DFT results

W substituting for Ti at the (131) twin boundary in C54 TiSi2, 1.37 solute atoms per nm², with a the shortest axis and c the longest / PBEsol (remark: not checked against measurements; the solute's site lies off the boundary plane) / minimum E<sub>seg</sub> with respect to an equivalent bulk TiSi<sub>2</sub> site (negative if bound): 0.10 eV